Crystal & Symmetry & Functional & Im(ñ) of the film at 248 nm & Film refractive index at 248 nm \\
\hline
Ru$_{2}$W$_{9}$Ta$_{3}$Ti & I4mm & r2SCAN, with independent particles & 2.99 & 3.09 \\
MoInPbKO$_{6}$ & R3 & r2SCAN with the gap of HSE06, with independent particles & 1.66 & 2.28 \\
RuMgScB$_{6}$ & Pbam & r2SCAN, with independent particles & 1.85 & 2.10 \\
PdSiSe & Pca2$_{1}$ & r2SCAN with the gap of HSE06, with independent particles & 2.17 & 1.63 \\
GaCu$_{3}$Te$_{2}$I$_{2}$ & P$\bar{4}$m2 & r2SCAN with the gap of HSE06, with independent particles & 1.70 & 2.88 \\
Mg2GeSe4 & Pnma & r2SCAN with the gap of HSE06, with independent particles & 0.82 & 3.00 \\
Ni2HfS4 & I41/a & r2SCAN with the gap of HSE06, with independent particles & 1.54 & 2.98 \\
Ga$_{7}$InLi$_{8}$Te$_{16}$ & P$\bar{4}$ & r2SCAN+rVV10 with the gap of HSE06, with independent particles & 1.59 & 2.79 \\
ThPt$_{2}$Se$_{4}$ & I4$_{1}$/a & r2SCAN with the gap of HSE06, with independent particles & 1.73 & 2.89 \\
CuPd3O6 & Cmmm & r2SCAN+U, with independent particles & 1.50 & 1.65 \\
Sr5Ca4MgTe10 & P2/m & r2SCAN with the gap of HSE06, with independent particles & 1.48 & 2.86 \\
Li5Ag2CuMg4Ge4Te16 & P1 & r2SCAN with the gap of HSE06, with independent particles & 1.53 & 2.70 \\